DFT results

- pristine C54-TiSi2(001), MoO2Cl2 adsorbed on a full inhibitor layer of aniline (bound by aniline → C6H6N* + H*; 4.5 per nm²), lateral cell area: 1.57 nm²: rev-vdW-DF2//r²SCAN+rVV10 (remark: not checked against measurements; it binds more strongly between the inhibitors; the slab has a lower form) molecular ΔE_ads (negative for binding) -0.33 eV
- monoclinic HfO2 (space group #14), defect pair of substitutional N on the O site and substitutional Mg on the Hf site, lowest formation energy configuration for each q: DD-r²SCAN (remark: the supercell may bias an open shell's anisotropy; not checked against measurements) lowest diagonal component of the elastic dipole tensor in its principal axes, for charge state +2 and a Fermi level at the valence band edge (positive if it swells the crystal) 1.4 eV, intermediate principal value of the elastic dipole tensor (positive = expansive) for charge state +2, Fermi level at the VBM 8.5 eV, maximum principal elastic dipole, charge +2, E_F − E_VBM = 0 (positive for expansion) 10.6 eV
- amorphous InGaZnO4 (cooled at 3 K/ps), O atom (bonded to 2 In, 1 Ga and 1 Zn at 1.87 to 2.34 Å), defect-free, quenched sample 8: HSE06 on r²SCAN geometries (remark: such values missed their lab check; a learned potential made the glass) ¹⁷O quadrupole coupling C_Q (eQV_zz/h) 2.33 MHz
- clean Si(100)-p(2×2) with buckled dimers, adsorbed product of the step Hf(NEtMe)4 → Hf(NEtMe)3* + NEtMe*, coverage 0.85 × 10¹⁴ cm⁻²: r²SCAN on r²SCAN+rVV10 geometries (remark: the product may have lower forms) vacuum-level shift upon adsorption (vs. the adsorbate-free surface) -1.70 eV
- vitreous GeS2, one He atom, transition-state structure in one cell's limiting constriction, whose centre lies 2.38 Å from the nearest atom of the undistorted network, shortest contact 2.63 Å from guest He to host S: r²SCAN+rVV10 (remark: a learned potential made the glass; a lower path may be missing) Bader topological charge of He -0.03 e, largest atomic displacement u_max (glass atoms only) 0.36 Å, glass deformation energy E_def 0.08 eV
- NH2/NH-terminated amorphous Si3N4 (4.3 NH2/nm², 4.3 NH/nm²), reaction N-H* + HfCp2Me2 → N-Hf(C5H5)2Me* + CH4 (HfCp2Me2 = bis(cyclopentadienyl)dimethylhafnium) at a full inhibitor layer of acetic acid (bound by AcOH + NH2* → C2H3O2* + NH3; 4.3 per nm²), in-plane cell area 1.16 nm², pressure of the gas 10 Pa: transition-state theory on rev-vdW-DF2//r²SCAN+rVV10 (remark: not checked against measurements; from a constrained structure, not a true saddle; its edge-sharing tetrahedra may be unusually reactive; one patch of a glass that a learned potential made; the slab has a lower form; with estimated vibrations) log10 of the site-normalised net rate (s⁻¹) at 150 °C, parallel reactions not considered -17.9, log10 of the site-normalised net rate (s⁻¹) at 250 °C, parallel reactions not considered -15.0, log10 of the site-normalised net rate (s⁻¹) at 350 °C, parallel reactions not considered -13.1
- In-Zn-O in the amorphous phase (In:Zn at. ratio 1:3), O atom (bonded to 1 In and 3 Zn; 2.77 Å from the defect) at interstitial H (charge -1; as a hydroxyl; nearest metals Zn at 2.3 Å, Zn at 2.4 Å, In at 2.7 Å, Zn at 2.7 Å and Zn at 2.8 Å): r2SCAN (remark: such values missed their lab check; a learned potential made the glass; it may ionize in a larger cell; metals trap two of the electrons, and in HSE06 such forms are almost never as stable as charge +1) ¹⁷O quadrupole coupling C_Q (eQV_zz/h) 3.16 MHz, EFG asymmetry parameter η 0.28
- surface reaction CH3NCCH2* → CH2CNCH2* + H* on the Si-terminated IrSi(011) surface (axes b < a < c): r²SCAN+rVV10//rev-vdW-DF2 (remark: not checked against measurements) reaction energy for separately adsorbed reactants and products 0.79 eV
- α-quartz SiO2 (space group #154), defect pair of substitutional P on the Si site and substitutional P on the Si site, charge +1, spin 1/2, about C1 symmetry, nucleus: O with 1 P at 1.57 Å and 1 Si at 1.65 Å, 1.57 Å from the atom with the most spin: DD-PBE0 on HSE06 geometries (remark: this charge is never the stable one) ¹⁷O isotropic hyperfine coupling constant -28.9 MHz, electron–nuclear dipolar coupling constant T for ¹⁷O (A∥ = A_iso + 2T) -7.28 MHz, C_Q(¹⁷O) -7.82 MHz, local spin population from Voronoi analysis 0.039 electrons
- asymmetric 61.9° grain boundary (1 -5 5)/(-7 -1 1) (Σ17) in bcc Nb: r2SCAN (remark: may depend on the cell's size) excess volume per area, ΔV/A 0.14 Å, minimum Nb-Nb internuclear distance 2.51 Å
- YAl3N4 (space group #8), interstitial W atom, atomically ordered alloy: DD-RSH-CAM (remark: this charge state isn't settled) r_min(W–N), charge state q = +4 1.86 Å, r_min(W–N), charge state q = 0 1.81 Å, r_min(W–N), charge state q = -1 1.86 Å
- lanthanum-doped R3m InGaZnO4 with a dopant concentration of 3.1×10²¹ cm⁻³ (25% of the zinc sites), Ga and Zn on separate crystal planes, periodically arranged neutral dopants, cell fixed to the undoped r2SCAN one, spin-orbit interaction omitted: LAK on r²SCAN geometries (remark: not checked against measurements) E_F − E_C 1.820 eV
- Mo + Ru system (two neutral atoms in free space), lowest-lying state found, rV(r)/(Z_1Z_2) in atomic units: scalar-relativistic r²SCAN (remark: not checked against measurements) screening function at an interatomic distance of 1.3 Å 0.00173, screening function at an interatomic distance of 1.4 Å 0.000989, screening function at an interatomic distance of 1.5 Å 0.000493, screening function at an interatomic distance of 1.6 Å 0.000175, screening function at an interatomic distance of 1.8 Å -0.000131, screening function at an interatomic distance of 2 Å -0.000197
- single N-for-O substitution in an amorphous oxide with cation composition In:Ga:Zn = 4:2:3, at an O position whose bonds measured 1.89 and 1.92 Å to Ga and 2.29 and 2.30 Å to In before the defect was created: HSE06 (remark: a learned potential made the glass; not checked against measurements, and a related check on crystals missed; one site in one model) ΔE_rxn of O vacancy filling (½N2 reference, charge 0 → -1, E_F = E_C, negative when favored) -0.42 eV, ΔE_rxn of O vacancy filling (½N2 reference, charge +2 → -1, E_F = E_C, negative when favored) 0.50 eV
- HfCp2Me2 adsorbed on Ru(0001), with a full layer of H in fcc hollows, associative (non-dissociative) adsorption at 0.99 nm⁻²: r²SCAN+rVV10 d_min(H_ads···Ru_surf), nonbonded 2.90 Å, largest change in hafnium-carbon bond length on adsorption 0.032 Å
- TiN(001)/amorphous Ta2O5/TiN(001) with an excess of 5.2 O atoms nm⁻², O atom (bonded to 3 Ta at 1.98 to 2.18 Å; 4.8 Å into the amorphous Ta2O5 from the electrode's outer plane) in a stack: LAK ΔSCF on r²SCAN geometries (remark: atoms' shifts narrowly missed their lab check; one small model of the interface; the oxide's binding energies are probably too high) XPS binding energy of O 1s with respect to the Fermi level, calibrated to a single experimental line 530.60 eV
- SeH⁻ + Br dissociation channel of electron attachment to an isolated SeHBr molecule: r²SCAN-D4//ωB97X-D3(BJ) (remark: not checked against measurements) thermochemical threshold E_th(0 K) 0.03 eV
- the gas-phase reaction Al(CH3CH(CH2)CH3)2(CH3O) → Al(CH3CH(CH2)CH3)(CH3O) + CH3CH(CH2)CH3: PBE0-D3(BJ) (remark: not checked against measurements) reaction enthalpy at 298 K 310.1 kJ/mol, ΔrS at 298 K, 1 bar 199 J/(mol K)
- amorphous In-Ga-Zn oxide (In:Ga:Zn = 2:3:1), In atom (neighbours O at 2.07, 2.13, 2.13, 2.19 and 2.48 Å; nearest metal Ga at 3.09 Å; 4.04 Å from the defect) at an O vacancy holding two H (charge +1; as H2; the missing O was bonded to 1 In, 2 Ga and 1 Zn; nearest metals Ga at 2.1 Å, Ga at 2.3 Å, In at 2.4 Å, Zn at 2.8 Å and Ga at 3.4 Å): HSE06 on r²SCAN geometries (remark: a learned potential made the glass; this form is never the stable one in HSE06) s-orbital spin population in the atom's PAW sphere 0.003 electrons, p-electron spin moment of the atom within its PAW sphere 0.000 electrons, d-projected spin population within the atomic PAW sphere 0.000 electrons
- the reaction Al(CH3)2F* → Al(CH3)2* + F* on Mo(110): r²SCAN+rVV10//rev-vdW-DF2 (remark: this method puts whole depositions too far uphill; a pose with a barely broken bond is lower) reaction energy for separately adsorbed reactants and products 0.38 eV
- regular Hf–O bond near the interface between amorphous InGaZn4O7 and amorphous HfO2 on top of it, 1.7 Å into the amorphous HfO2 from interface 2, total charge 0, reaction: Hf-O + H2 → Hf-H + H-O: r²SCAN + harmonic transition-state theory (remark: one path at one site in one model; only H's modes are counted, with one too many at the saddle; no tunnelling; not checked against measurements) ratio of forward rate constants for H and D, k_f(H)/k_f(D), at 125 °C 1.5, ratio of forward rate constants for H and D, k_f(H)/k_f(D), at 400 °C 1.3, reverse H/D kinetic isotope effect at 125 °C 2.2, reverse H/D kinetic isotope effect at 400 °C 1.5
- Cu2HfIn (space group Fm-3m), r2SCAN structure: LAK + Boltzmann transport with a constant mean free path (remark: the same calculation in r2SCAN missed its lab check) ordinary R_H (295 K, B → 0) -2.50 ×10⁻¹⁰ m³/C
- zircon-type HfSiO4, substitutional B on the Si site, lowest formation energy configuration for each q: r2SCAN (remark: not checked against measurements) lowest diagonal component of the elastic dipole tensor in its principal axes, for charge state -1 and a Fermi level at the valence band edge (positive if it swells the crystal) -12.7 eV, intermediate principal value of the elastic dipole tensor (positive = expansive) for charge state -1, Fermi level at the VBM -8.1 eV, maximum principal elastic dipole, charge -1, E_F − E_VBM = 0 (positive for expansion) -8.1 eV
- amorphous-phase In2O3, H atom (of a hydroxyl; nearest O at 0.984 and 2.04 Å; its O has In at 2.18 Å (which has 6 O), In at 2.23 Å (5 O), In at 2.36 Å (6 O)) at interstitial H (charge +1; as a hydroxyl; nearest metals In at 2.5 Å, In at 2.6 Å, In at 2.9 Å, In at 3.1 Å and In at 3.3 Å): LAK on r²SCAN geometries (remark: such values missed their lab check, which had only other elements; a learned potential made the glass; the structure isn't a minimum in HSE06) C_Q(²H) 0.243 MHz, EFG asymmetry parameter η 0.09